{"formula": "gas-phase adduct of ScCl2I with HI preceding protonolysis to ScClI2 and HCl", "case": "singlet", "xc": "r2SCAN-D4//ωB97X-D3(BJ)", "remark": "not checked against measurements", "relative enthalpy at 298 K (vs. separated reactants) [kJ/mol]": -56.6}
{"formula": "4H-SiC(0001) slab whose top Si atoms each carry one OH", "case": "ordered monolayer of the aminosilane C10H16F9NSi (O-H* + R-SiMe2(NMe2) → O-SiMe2R* + HNMe2, R = 1H,1H,2H,2H-perfluorohexyl), 2.04 molecules per nm², 1 per cell", "xc": "optB88-vdW on rev-vdW-DF2 geometries", "remark": "this kind of calculation missed its lab check; on the hexagonally stacked one of this polytype's two terraces; such changes were mostly too negative; the uncoated slab has two close forms, which differ in work function", "change in work function after coating, taken as the vacuum-level step with band bending neglected [eV]": 0.52}
{"formula": "baddeleyite (zirconium oxide)", "case": "defect pair of a Hf dopant on a Zr site and a N dopant on an O site, charge 0, spin 1/2, on the O site with 3 Zr at a mean 2.09 Å, about C1 symmetry, nucleus: Hf with 6 O at 2.04 to 2.24 Å and 1 N at 2.11 Å, part of the defect, 2.11 Å from the atom with the most spin", "xc": "HSE06", "remark": "this charge is never the stable one; the isotropic part lacks core polarization", "isotropic hyperfine coupling constant of ¹⁷⁷Hf [MHz]": -23.8, "¹⁷⁷Hf anisotropic hyperfine parameter b (A∥ = a + 2b) [MHz]": -0.86}
{"formula": "wurtzite aluminium nitride", "sg": "P63mc", "case": "defect pair of a Be dopant on an Al site and a vacant Al site, charge -1, spin 3/2, about Cs symmetry, nucleus: Al with 4 N at 1.87 to 1.91 Å, 3.67 Å from the atom with the most spin, mean of 2 alike", "xc": "DD-PBE0 on HSE06 geometries", "remark": "a state with opposed spins is lower; the ground state is unsure; the isotropic part lacks core polarization", "²⁷Al isotropic hyperfine coupling constant [MHz]": -8.73, "²⁷Al dipolar hyperfine coupling b (A∥ = a_iso + 2b) [MHz]": 0.35}
{"formula": "GaN(0001), with three F for every four top Ga atoms, after replacing 5.7 N per nm² by 3 F each", "case": "1.05 nm² cell", "xc": "r2SCAN+rVV10", "remark": "a rebuilt layer, which a real surface needn't reach; the polar slab has an unscreened field", "q_Ga from Bader analysis before modification, averaged over surface Ga that will bond to 1 added F [e]": 1.71, "⟨q_Bader⟩ after modification, surface Ga coordinated by 1 added F [e]": 1.80, "average length of intact back bonds to F and N before modification, for surface Ga that bonds to 1 added F [angstrom]": 1.944, "mean bond distance ⟨r⟩ after surface treatment for the surviving backbonds to F and N of a surface Ga atom with 1 newly attached F [angstrom]": 1.912}
{"formula": "monoclinic hafnium dioxide", "case": "defect pair of a Sr dopant on a Hf site and a Ta dopant on a Hf site, charge -1, atom: O with 1 Ta at 1.94 Å, 1 Hf at 1.99 Å and 1 Sr at 2.28 Å, 1.9 Å from the defect", "xc": "r2SCAN ΔSCF", "remark": "such values missed their lab check", "O 1s BE shift referenced to the same crystallographic site in the pristine host [eV]": -0.25, "ΔEB(O 1s) relative to the perfect-crystal O site average [eV]": -0.49, "initial-state contribution to the O 1s core-level shift relative to the same site in the perfect crystal [eV]": -0.21, "final-state term of the O 1s CLS (referenced to the equivalent site in the defect-free bulk) [eV]": -0.04}
{"formula": "layered hexagonal (held flat) AlN with Mg on 16.7% of the cation sites and Ti on 16.7% of the cation sites", "case": "clamped to the wurtzite phase's (0001) plane at -3% biaxial strain, one quasi-random Al32Mg8Ti8N48 cell", "xc": "r2SCAN+rVV10", "mean Al charge state from Bader partitioning, positive for electron loss [e]": 2.52, "mean Mg charge state from Bader partitioning, positive for electron loss [e]": 1.69, "mean Ti charge state from Bader partitioning, positive for electron loss [e]": 2.02, "mean N charge state from Bader partitioning, positive for electron loss [e]": -2.30}
{"formula": "HCOOH* → COOH* + H* on EtCp-precovered Ru(10-15) (1.8 EtCp/nm²)", "case": "1.69 nm² cell", "xc": "rev-vdW-DF2", "remark": "not checked against measurements; an adsorbed state may be short-lived", "reaction energy relative to isolated adsorbed species, without coadsorbate interactions [eV]": -0.67}
{"formula": "amorphous HfO2 on an amorphous InGaZn4O7 substrate", "case": "added F atom (bonded to 2 Zn at 2.07 to 2.10 Å and 1 In at 2.10 Å; 2.5 Å into the amorphous InGaZn4O7 from the interface) at an O vacancy with added 2 F (charge 0; 1.3 Å into the amorphous InGaZn4O7 from the interface) in a stack", "xc": "r2SCAN ΔSCF on HSE06 geometries", "remark": "atoms' shifts narrowly missed their lab check; one small model of the interface", "F 1s BE vs. amorphous InGaZn4O7 VBM (calibrated to one measured line) [eV]": 683.39}
{"formula": "Si vacancy with added 3 H near the interface of nitrided SiO2 on 4H-SiC(11-20)", "case": "2.2 Å into the 4H-SiC from interface 1", "xc": "r²SCAN", "remark": "one site in one model; one charge is only metastable; the same calculation in HSE06 missed its lab check", "(+1/0) charge transition level above the VBM of 4H-SiC [eV]": -0.05}
{"formula": "α-cristobalite SiO2(101) slab terminated with Cl at an areal density of 4.9 nm⁻²", "case": "etch step (*O)3SiCl + Cl2(g) → (*O)2SiCl2 + *OCl (Cl2 breaking the Si-O back bond), 1.63 nm² cell", "xc": "r2SCAN+rVV10", "length of the newly formed Si–Cl bond in the product [angstrom]": 2.05, "length of the newly formed O–Cl bond in the product [angstrom]": 1.69}
{"formula": "α-Al2O3", "sg": "R-3c", "case": "Co on Al's site, charge +1, spin 1/2, about C3 symmetry, nucleus: O with 4 Al at 1.84 to 1.98 Å, 3.52 Å from the atom with the most spin, mean of 3 alike", "xc": "PBEsol on HSE06 geometries", "isotropic hyperfine interaction with the oxygen-17 nucleus [MHz]": -0.84, "electron–nuclear dipolar coupling constant T for ¹⁷O (A∥ = A_iso + 2T) [MHz]": -1.23, "electric quadrupole interaction constant eQV_zz/h of O-17 [MHz]": 2.21, "net spin within the atom's Voronoi cell [electrons]": 0.007}
{"formula": "Rh (metallic rhodium)", "sg": "Fm-3m", "case": "Ti_Rh-O_i pair, 108-site supercell", "xc": "r²SCAN", "remark": "not checked against measurements; the interaction reaches far, so further shells and periodic images may matter", "Eb of the most stable configuration found (Eb > 0 for attraction) [eV]": 0.828}
{"formula": "amorphous TiSi2O6", "case": "reaction Si-O + NH3 → Si-NH2 + H-O of one molecule with one Si-O bond, at one 1.64 Å bond picked for a low transition state, with the attacked Si bonded to 4 O, and the leaving O to 1 Si and 1 Ti at an angle of 140° to the bond", "xc": "r2SCAN+rVV10", "remark": "this method missed its lab check on reaction energies; a learned potential made the glass; the search is unsure in glasses with a metal", "reaction Gibbs energy at 25 °C and 1 bar partial pressure of each gas [eV]": -0.20, "reaction Gibbs energy at 400 °C and 1 bar partial pressure of each gas [eV]": 0.40, "reaction Gibbs energy at 900 °C and 1 bar partial pressure of each gas [eV]": 1.16}
{"formula": "amorphous indium gallium zinc oxide with an atomic ratio of In:Ga:Zn = 4:1:1", "case": "O atom (bonded to 1 In and 2 Zn; 3.13 Å from the defect) at an O vacancy holding one H (charge -1; as H on metal; the missing O was bonded to 2 In, 1 Ga and 1 Zn; nearest metals In at 1.7 Å, Ga at 1.8 Å, Zn at 2.3 Å, In at 2.5 Å and Zn at 3.8 Å)", "xc": "LAK on r2SCAN geometries", "remark": "such values missed their lab check; a learned potential made the glass; metals trap two of the electrons, and in HSE06 such forms are almost never as stable as charge +1", "¹⁷O quadrupolar coupling constant C_Q [MHz]": 4.71}
{"formula": "diamond cubic Si", "sg": "Fd-3m", "case": "Sn on Si's site next to interstitial Cu, net spin 0 μB at charge +1 and 1 μB at charge 0", "xc": "HISS + one-dimensional multiphonon theory with HSE06 coupling", "remark": "depends on the cell's size; from an extrapolated curve; other routes probably dominate; such values missed their lab check badly, and real capture can be far faster", "electron capture cross section by direct multiphonon emission at room temperature for the defect in charge state +1 [cm²]": 9.2e-15}